First-principles data

Formula  Symmetry  Theory  DOS near E_F (about ±0.4 eV) [states/eV per atom]
Pd5ZnSe  P4/mmm, #123  GGA-PBEsol  0.332